crystal	space group	method	unit-cell parameter a [angstrom]	density [g cm⁻³]	average nearest-neighbor distance [angstrom]	average nearest-neighbor distance around Pt (CN = 12) [angstrom]	measured
Ti3Pt	Pm-3n	r2SCAN meta-GGA	5.022	8.880	2.585	2.807	a = 5.033 Å (A15)